First-principles data

Formula  Space group  System  Functional  Remark  Result
LaYTa2O8  P2  W substituting for Ta (site 2 of 2), 1 in 4  LDA  doubtful  maximum site-projected spin moment 0.602 Bohr magnetons
Heusler TiFe2Sn  Fm-3m  (110) surface, 4.2 Å film  PBE  doubtful  near-Fermi-level density of states (DOS, window half-width ≈ 0.2 eV) 1.613 states/eV per atom
AlBP2  -  sheet  r2SCAN  -  ionization energy 5.4 eV
Ge2Sc2Se2Te3  Cm  (010)-oriented surface, 5.7 Å film  HSE06  -  ionization energy 5.1 eV